Computed values

crystal & symmetry & system & theory & remark & result \\
\hline
TaVO$_{4}$ & No. 119 & $\mathrm{Vac_{O}}^{0}$ defect (next to 1 Ta and 2 V), 30-atom supercell, referenced to the pure elements & SOGGA & doubtful: it includes the strain energy of another functional's geometry & energy of formation 5.3 eV \\
FeIr2Rh & I-4m2 & (100) surface, 3.8 Å film & DFT-r2SCAN & - & magnetization M 1.0 μB per atom \\
Zr$_{2}$ScP & No. 63 & $\mathrm{Sb_{P}}$ defect, site fraction 1/6 & DFT-HSE06 & - & ΔE$_{sub}$ 1.7 eV \\
MoWS$_{2}$Te$_{2}$ & No. 160 & - & r²SCAN+rVV10 & - & calculated width of the largest electronic gap close to E$_{F}$ 0.274 eV; calculated gap between the highest occupied and lowest unoccupied levels 0.274 eV \\
strontium orthosilicate & No. 139 & - & DFT-PBEsol & - & electron band mass 0.53 m₀ \\
Mn5Si3-type Y$_{5}$Si$_{3}$ & - & $\mathrm{Rh_{Si}}$ defect, site fraction 1/12 & DFT-HSE06 & - & ΔE$_{sub}$ 0.5 eV \\
MgPb2SSe2 & Imm2 & (010) surface, 11.8 Å film & HISS & - & calculated smallest valence-to-conduction band gap at the same k-point 2.054 eV \\
SnPd$_{4}$(100) slab & No. 43 & thickness t = 9.6 Å & DFT-HSE06 & doubtful: it includes the strain energy of another functional's geometry & γ$_{surf}$ 1.0 J/m2 \\
Mo$_{2}$AsP & No. 187 & $\mathrm{Mo_{As}}^{0}$ defect, 36-atom supercell, referenced to the pure elements & DFT-PBEsol & - & energy of formation 3.9 eV \\
GaSBr & No. 31 & free-standing 2D crystal, 3 layers thick & TASK & - & calculated smallest valence-to-conduction band gap at the same k-point 3.613 eV \\
Hf$_{3}$PTe$_{3}$ & No. 11 & - & BEEF-vdW & - & mean density of states in a window of roughly ±0.4 eV centred on E$_{F}$ 0.381 states/eV per atom \\
niobium disulfide & No. 166 & free-standing 2D crystal, 4 layers thick & DFT (LDA) & - & WF 5.6 eV \\
Tl$_{5}$Cl$_{3}$Br$_{2}$(010) slab & No. 12 & thickness t = 8.8 Å & DFT (LDA) & doubtful: it includes the strain energy of another functional's geometry & γ$_{surf}$ 0.2 J/m2 \\
Ti$_{2}$ZnMnO$_{6}$ & No. 146 & - & HISS & - & calculated width of the largest electronic gap close to E$_{F}$ 3.968 eV; calculated gap between the highest occupied and lowest unoccupied levels 3.968 eV; largest single-site spin moment (m$_{max}$) 4.365 μB \\
TiCrCN & No. 2 & $\mathrm{V_{Cr}}^{0}$ defect (next to 4 C and 2 N), periodic cell with 32 atoms & BLYP & - & mean density of states in a window of roughly ±0.4 eV centred on E$_{F}$ 0.380 states/eV per atom; electron spin polarization in an energy window around E$_{F}$ 4.19 %; net spin magnetization integrated over the cell 1.52 μB; largest single-site spin moment (m$_{max}$) 2.093 μB \\
AlInTi$_{2}$ & No. 123 & - & DFT-HSE06 & - & mean density of states in a window of roughly ±0.2 eV centred on E$_{F}$ 0.459 states/eV per atom; Fermi-surface average of v$_{F}$ 5.818 10⁵ m/s \\